{"compound": "BaCo(SeO4)2", "space_group": "R-3", "method": "r2SCAN+U and HSE06", "static dielectric constant κ": 8}
{"compound": "BaNbVO₆", "space_group": "P3", "method": "r²SCAN", "static dielectric constant κ": 20}
{"compound": "TlBS₃", "space_group": "P2₁/c", "method": "r²SCAN", "static dielectric constant κ": 20}
{"compound": "Sc₂Te₃", "space_group": "P3̄1c", "method": "r2SCAN and r2SCAN+rVV10", "static dielectric constant κ": 23}
{"compound": "MgGe(PO₄)₂", "space_group": "C2/m", "method": "r²SCAN", "static dielectric constant κ": 8}
{"compound": "Ba₃SrCa₂W₂O₁₂", "space_group": "P1", "method": "r²SCAN", "static dielectric constant κ": 25}
{"compound": "CaGe(SO₄)₃", "space_group": "R3c", "method": "r²SCAN", "static dielectric constant κ": 6}
{"compound": "ZnGa₂TeO₆", "space_group": "C2/c", "method": "r²SCAN", "static dielectric constant κ": 15}